formula; space group; functional; result
tin tantalum sulfide SnTa3S6; P63/mcm; DFT (r2SCAN); "density 6.69 g/cm³; energy above competing phases -34 meV/atom; cohesive energy 5.62 eV/atom; states at Fermi level 0.25 per eV per atom"
bismuth selenide Bi17Se4; R-3m; r2SCAN+D4; "density 9.03 g/cm³; energy above competing phases 32 meV/atom; states at Fermi level 0.19 per eV per atom"